Calculated properties

[r2SCAN] β-MoB [Cmcm], +1.6% biaxial strain in the (001) plane, other dimensions held: ⟨d_NN⟩ = 2.094 Å, minimum distance from B to its nearest neighbors = 1.850 Å, longest B–neighbour distance in the first coordination sphere = 1.850 Å
[PBEsol] Ge4S2SeTe [I-4m2], at 1.5 GPa: cell volume per atom = 21 A^3/atom
[rVV10] orthorhombic antimony(III) selenide, -3% biaxial strain in the (010) plane (remark: doubtful): E(ε) − E(0) = 8.155 meV atom⁻¹
[r2SCAN] Ca2RhAgGa [Imm2]: cell volume per atom = 22 A^3/atom
[HSE06] Pb4Mg2S3Se3 [C2/m] (remark: doubtful): harmonic mean of the directional hole effective masses = 0.241 m_e
[r2SCAN+D3(BJ)] Ga4TeSeS2 [Cm]: minimum distance from Te to its nearest neighbors = 2.605 Å, longest Te–neighbour distance in the first coordination sphere = 2.619 Å
[r2SCAN-L] YPd2In [Fm-3m]: D(E) averaged from about 0.2 eV below to about 0.2 eV above E_F = 0.513 states/eV per atom, mean magnitude of the group velocity on the Fermi surface = 6.780 10⁵ m/s
[r2SCAN] HgHfF6 [R-3] (remark: doubtful: it relaxed to a cell whose proportions differ from the given one's by over 8%): K_0 = 11 GPa
[PBEsol] NbVMo2 [Imm2]: bulk resistivity at room temperature = 7 μΩ·cm
[r2SCAN] W3Ta [Pmm2]: enthalpy of formation = 0.1 eV/atom
[PBEsol] YWN3 [Pm]: isotropic aggregate V_S = 2.468 km/s, elastic Debye temperature θ_D = 335.9 K
[LDA] CsRbAuBr [F-43m] (remark: doubtful: it includes the strain energy of another functional's geometry): enthalpy of formation = -1.0 eV/atom